DFT results

transition-state theory on rev-vdW-DF2//r²SCAN+rVV10 run on bare Ru(0001) surface, tetrakis(dimethylamido)hafnium adsorbed on a full inhibitor layer of octylphosphonic acid (bound by OctPO3H2 → PC8H18O3* + ½ H2; 5.7 per nm²), less one molecule per cell,, lateral cell area 1.57 nm², under 10 Pa of gas (remark: not checked against measurements; the reference layer relaxed to a lower form; with estimated vibrations) finished: log10 θ_mol,eq (fractional, non-reactive) at 250 °C = -10.1
transition-state theory on optB88-vdW//r²SCAN+rVV10 run on a-HfO2 (6.7 OH/nm²), trimethylgallium adsorbed on a full inhibitor layer of (dimethylamino)trimethylsilane (bound by SiMe3(NMe2) + H* → SiC3H9* + C2H7N; 2.5 per nm²), less one molecule per cell,, lateral cell area 1.19 nm², under 10 Pa of gas (remark: not checked against measurements; one patch of a glass that a learned potential made; with estimated vibrations) finished: log10 θ_mol,eq (fractional, non-reactive) at 250 °C = -4.7